When the S-doped bcc Mo Σ75 (3 -4 0)/(2 -11 10) 52.2° asymmetric GB (lowest arrangement found, 1.34 solute atoms per nm²) is calculated with r2SCAN + Landauer transport (remark: this method missed its lab check on pure metals' clean boundaries), the specific resistance added to the clean boundary's is 0.060 fΩ m², the specific resistance is 1.00 fΩ m², the mean electron reflection probability (incident from the (3 -4 0) grain) is 54.5 %, the mean electron reflection probability (incident from the (2 -11 10) grain) is 53.8 % and the Landauer conductance per area is 0.5396 ×10¹⁵ S/m².

When the O-doped asymmetric (9 -5 -4 -3)/(-3 8 -5 -7) grain boundary (77°) in hcp Ru (lowest arrangement found, 8.69 solute atoms per nm²) is calculated with r2SCAN + Landauer transport (remark: this method missed its lab check on pure metals' clean boundaries; the solute changed the boundary's structure; a lower structure may exist), the specific resistance added to the clean boundary's is 0.299 fΩ m², the specific resistance is 1.00 fΩ m², the mean electron reflection probability (incident from the (9 -5 -4 -3) grain) is 60.0 %, the mean electron reflection probability (incident from the (-3 8 -5 -7) grain) is 63.0 % and the Landauer conductance per area is 0.6132 ×10¹⁵ S/m².

When Ag at the Σ5 (210)[001] symmetric tilt grain boundary in fcc Cu (substituting for Cu, 3.5 solute atoms per nm²) is calculated with r2SCAN + Landauer transport (remark: this method missed its lab check on pure metals' clean boundaries), the specific resistance added to the clean boundary's is 0.049 fΩ m², the specific resistance is 0.191 fΩ m², the mean electron reflection probability is 18.1 % and the Landauer conductance per area is 0.9478 ×10¹⁵ S/m².

When the Σ7(321)[-111] symmetric tilt GB of CsCl-type RuAl with Cl replacing Al (solute coverage 1.0 atoms/nm²) is calculated with LAK + Landauer transport (remark: the same calculation in r2SCAN missed its lab check on pure metals' clean boundaries; may not be converged), the specific resistance added to the clean boundary's is 0.15 fΩ m², the specific resistance is 1.33 fΩ m², the mean electron reflection probability is 64.5 % and the Landauer conductance per area is 0.4840 ×10¹⁵ S/m².

When C at the Σ5 [001] symmetric tilt grain boundary with (310) boundary plane in fcc Rh (interstitial solute, 4.38×10¹⁴ atoms/cm²) is calculated with LAK + Landauer transport (remark: the same calculation in r2SCAN missed its lab check on pure metals' clean boundaries; the solute changed the boundary's structure; may not be converged), the specific resistance added to the clean boundary's is 0.102 fΩ m², the specific resistance is 0.604 fΩ m², the mean electron reflection probability is 59.0 % and the Landauer conductance per area is 0.9768 ×10¹⁵ S/m².

We ran LAK + Landauer transport on the CsCl-type NiAl Σ3 (112)[1-10] symmetric tilt boundary with interstitial B (solute coverage 2.49 atoms/nm²) (remark: the same calculation in r2SCAN missed its lab check on pure metals' clean boundaries; may not be converged) and found that its specific resistance added to the clean boundary's is 0.162 fΩ m², its specific resistance is 0.468 fΩ m², its mean electron reflection probability is 32.9 % and its Landauer conductance per area is 0.7016 ×10¹⁵ S/m².